Simulation summary

[r2SCAN] SrI2 (Pnma): relative energy E_rel of the rutile-type polymorph = 20 meV atom⁻¹
[r2SCAN] antifluorite Mg2Ge: relative energy E_rel of the rutile-type polymorph = 210 meV atom⁻¹